DFT results

| crystal | system | theory | remark | offset of the solid's Fermi-referenced Zr 3d binding energy from the vacuum-referenced Zr 3d ionization energy of gaseous ZrF₄ [eV] |
|---|---|---|---|---|
| orthorhombic Hf₀.₅Zr₀.₅O₂ sandwiched between W(001) electrodes | Zr atom (bonded to 5 O at 2.03 to 2.33 Å and 1 H at 2.11 Å; bonded to the added H; 3.0 Å into the orthorhombic Hf0.5Zr0.5O2 from the electrode's outer plane that the polarization points away from) at interstitial H (1.5 Å into the orthorhombic Hf0.5Zr0.5O2 from the electrode's outer plane that the polarization points away from) in a stack | LAK ΔSCF on r2SCAN geometries | atoms' shifts narrowly missed their lab check; one small model of the interface; a final state screened by an electron from the metal, up to 1 eV under the poorly screened one; the oxide's binding energies are probably too high | -9.59 |